Simulation summary

Within HSEsol, LaAsS(010) surface (space group Pnma) (slab thickness = 7.9 Å) is found to have an ionization energy of 4.7 eV.
A (001)-oriented slab of In2HfO5 (slab thickness of about 11 Å, indexed in the ordered cell, In atoms nearest the surface replaced with Ga) was studied in hybrid DFT (HSE06), where its ionization energy equals 7.9 eV.
Ta2NiGe(010) surface (space group P21/m) (slab thickness = 5.4 Å) was studied in hybrid DFT (HSE06), where its ionization energy equals 4.4 eV.
Within HISS+SOC, a two-dimensional structure of PbAt2 (space group R-3m) (1 monolayer) is found to have an ionization energy of 5.9 eV.
Within DFT (PBEsol), the (11-20) surface of CaCu2S2 (space group P-3m1) (3.8 Å film) is found to have an ionization energy of 4.1 eV.
RbKNaSb(110) surface (space group F-43m) (slab thickness = 14.4 Å) was studied in DFT (r2SCAN), where its ionization energy equals 2.2 eV.
Within DFT (PBEsol), CsAcS2(11-20) surface (space group R-3m) (slab thickness = 4.4 Å) is found to have an ionization energy of 4.4 eV.
Within DFT (r2SCAN), a (010)-oriented slab of BeZnS2 (film thickness ca. 12 Å, Miller–Bravais indices {10-10} in the underlying hexagonal lattice) is found to have an ionization energy of 6.2 eV.